Simulation summary

[r²SCAN and HSE06] KVP2S7 (C2, #5) (remark: signs depend on the cell's orientation): piezoelectric coefficient e14 = -0.04 C m⁻², piezoelectric coefficient e16 = 0.43 C m⁻², piezoelectric coefficient e21 = -0.07 C m⁻², piezoelectric coefficient e22 = 0.13 C m⁻², piezoelectric coefficient e23 = -0.09 C m⁻², piezoelectric coefficient e25 = -0.01 C m⁻²